Calculated properties

Mg₂Pb₂SeTe₃ in P4̄m2
functional: HSE06 hybrid DFT
enthalpy of formation: -0.66 eV/atom

Sc₂TiZn₆ in P6/mmm
functional: HSE06 hybrid DFT
remark: doubtful: it includes the strain energy of another functional's geometry
enthalpy of formation: -0.30 eV/atom